Crystal & System & Functional & Remark & Result \\
\hline
aminated m-HfO2(001) with 3.8 bridging NH2/nm² and 3.8 bridging OH/nm² & reaction O-H* + Hf(NMe2)4 → O-Hf(NMe2)3* + HNMe2 (Hf(NMe2)4 = tetrakis(dimethylamido)hafnium), slab cell with a surface area of 1.06 nm² & HSE06-D3(BJ)//r2SCAN+rVV10 & r2SCAN+rVV10 missed its lab check on barriers; a lower path may exist; crowded by its periodic images; the slab has a lower form & activation barrier (from the adsorbed state) 0.33 eV; transition-state energy (relative to the separated reactants) -1.34 eV \\
bare TiN(100) slab & reaction C6H18NSi2* → CH3* + C5H15NSi2* at a full inhibitor layer of hexamethyldisilazane (bound by SiMe3(NHSiMe3) → Si2C6H18N* + ½ H2; 1.7 per nm²), slab cell with a surface area of 1.78 nm² & RPBE//r2SCAN+rVV10 & r2SCAN+rVV10 missed its lab check on layers' densities and losses; an unconfirmed saddle; the saddle may be that of another motion & activation barrier 2.08 eV \\